{"compound": "3C-carborundum", "space_group": "F-43m, cubic", "system": "Na at the C position (Na_{C}), 1E20 defects/cm3 of charge +3, Na relaxes away from the ideal site, phonon scattering by carriers not included", "method": "r²SCAN + T-matrix and Boltzmann transport", "remark": "this method missed its lab check on dopants that give free carriers; the defect's scattering is probably a little low; rough, as an atom is too loosely held to be harmonic", "mean phonon-defect scattering rate (2 THz) [ns⁻¹]": 620, "mean phonon-defect scattering rate (3 THz) [ns⁻¹]": 24, "mean phonon-defect scattering rate (4 THz) [ns⁻¹]": 17, "mean phonon-defect scattering rate (6 THz) [ns⁻¹]": 41, "mean phonon-defect scattering rate (8 THz) [ns⁻¹]": 160, "mean phonon-defect scattering rate (12 THz) [ns⁻¹]": 150}